Compound	Symmetry	Theory	net spin moment [μB/atom]
Ca4BiBr5	Cmmm	r2SCAN+rVV10	0.00